First-principles data

Crystal; Space group; Theory; Computed band gap [eV]
ordered Sn0.6Ge0.2Si0.2; R3m; DFT-PBE; 0.0